Calculated properties

We ran r²SCAN on a (101) film of Zr2TiZn3 (about 12 Å thick ({310} on the underlying cubic axes), with Cu for the outermost Zn) (remark: doubtful: the cells may be in different spin or electronic states, so their differences needn't come from the stated change) and found that its density of states within about 0.2 eV of the Fermi energy is 0.626 states/eV per atom.
When Na4NiTeO6 in P-1 is calculated with r²SCAN, the largest local magnetic moment (spin contribution) is 1.666 Bohr magnetons.
We ran LDA on ZrSnO4 in No. 88 and found that its V/N is 11.1 A^3/atom.
When gadolinium oxyorthosilicate in No. 14 is calculated with GGA-PBEsol, the largest local magnetic moment (spin contribution) is 6.872 Bohr magnetons.
We ran r²SCAN on Mg substituting for Si in Si2CN4 in Pc (1 in 8) and found that its calculated largest eigenvalue gap in the neighborhood of the Fermi level is 4.693 eV and its calculated HOMO-LUMO energy gap ΔEHL is 0.078 eV.
When a neutral O vacancy (site 2 of 4) in Ba4Nb3O10 in I4/mmm (34-atom cell, from the pure elements) is calculated with MACE-MPA-0 (machine-learned potential), the defect formation energy is 5.69 eV.
We ran r2SCAN0 on HfSn2S6 in No. 12 and found that its calculated band gap Eg is 2.47 eV.
We ran GGA-PBEsol on TaPd8 in No. 139 (remark: without LO-TO splitting) and found that its top zone-centre optical mode is 219 cm-1.
We ran r²SCAN on Fe2PdPt5 in No. 139 (remark: not the ground state) and found that its heat of formation is -0.28 eV atom⁻¹.
When the (100) surface of SrCuGaN in P4/nmm (7.5 Å film) is calculated with r2SCAN+SOC, the WF is 2.72 eV.
When the (10-10) surface of ScV2B6 in No. 191 (4.5 Å slab) is calculated with HSE, the density of states within about 0.2 eV of the Fermi energy is 0.359 states/eV per atom.
When the (100) surface of Na3GaI4 in No. 139 (9.6 Å slab) is calculated with HSE12 (remark: doubtful: it includes the strain energy of another functional's geometry), the surface formation energy is 0.09 J/m^2.
We ran LDA on Sc4BiTe3 in I4/mmm and found that its density of states within about 0.4 eV of the Fermi energy is 0.728 states/eV per atom.
When a zirconium atom occupying a hafnium lattice site (ZrHf) (3-fold site) in Hf4Bi2SbP in No. 164 (x_Zr = 6.25%) is calculated with mTASK, the density of states within about 0.4 eV of the Fermi energy is 0.251 states/eV per atom.
We ran GGA-PBEsol on the (110) surface of Sc5As4S in No. 87 (12.0 Å slab) and found that its surface formation energy is 1.24 J/m^2.
We ran r²SCAN on a neutral selenium vacancy defect (VSe) (4-fold site) in lanthanum(III) selenide in No. 11 (in the selenium-rich limit, using a cell of 30 atoms) and found that its defect formation energy is 3.32 eV.
We ran r²SCAN on a neutral strontium vacancy defect (VSr) (site 2 of 4) in Sr6IrRh in No. 38 (24-atom simulation cell) and found that its density of states within about 0.4 eV of the Fermi energy is 0.577 states/eV per atom.
When a neutral nitrogen vacancy defect (VN) (site 2 of 3) in HfTi5C3N3 in No. 99 (48 atoms per supercell, pure elements as reference) is calculated with HSE (remark: doubtful: it includes the strain energy of another functional's geometry), the defect formation energy is 2.66 eV.
When a copper atom occupying a zinc lattice site (CuZn) in LiZn2GaO4 in No. 121 (1 in every 8 substituted) is calculated with r²SCAN (remark: doubtful: the run may have ended in a false, metastable or unconverged electronic or spin state), the largest local magnetic moment (spin contribution) is 0.631 Bohr magnetons.
When a (10-10) film of RuCoCu (thickness of about 9 Å, with substitution of the outermost Cu by Pt) is calculated with GGA-PBEsol, the calculated band gap Eg is 0.00 eV.
When the (100) surface of Pb2SeTe in No. 31 (11.4 Å slab) is calculated with GGA-PBEsol, the electron affinity χ is 4.11 eV.
When Cs5AgBr4 in No. 139 is calculated with GGA-PBEsol (remark: without LO-TO splitting), the top zone-centre optical mode is 90 cm-1.
We ran GGA-PBEsol on HfZrIr6B in No. 216 and found that its calculated band gap Eg is 0.00 eV.
We ran GAM on LaNiIn in No. 189 (remark: doubtful: it includes the strain energy of another functional's geometry) and found that its heat of formation is -0.35 eV atom⁻¹.
When neutral calcium on the platinum site (CaPt) (5-fold site) in Ca2Pt3CuAl4 in No. 115 (30-atom simulation cell) is calculated with HSE12, the density of states within about 0.4 eV of the Fermi energy is 0.347 states/eV per atom.
We ran N12-SX on cerium disilicide in No. 141 and found that its calculated band gap Eg is 0.00 eV. When it is measured, the band gap is 0 eV (ThSi2 type, a metal, no gap).
When a sulfur atom occupying a phosphorus lattice site (SP) (site 2 of 3) in In5GaP6 in No. 1 (1 in every 18 substituted) is calculated with HSE (remark: doubtful: it includes the strain energy of another functional's geometry), the substitution energy is 0.63 eV.
When SrCa2Zn9 in R-3m is calculated with LDA, the V/N is 17.5 A^3/atom.
When the (100) surface of Ta2Al3 in No. 43 (9.1 Å slab) is calculated with HSE (remark: doubtful: it includes the strain energy of another functional's geometry), the surface formation energy is 1.71 J/m^2.
We ran r2SCAN+D4+SOC on the (100) surface of CdHg2Te3 in No. 119 (6.9 Å slab) (remark: doubtful: it includes the strain energy of another functional's geometry) and found that its surface formation energy is 0.28 J/m^2.
When SrCaLa2Ag2Te6 in Pm is calculated with TM, the effective mass of electrons is 0.39 m_0.
When CsUAgSe3 in No. 63 is calculated with HSE, the largest local magnetic moment (spin contribution) is 1.952 Bohr magnetons.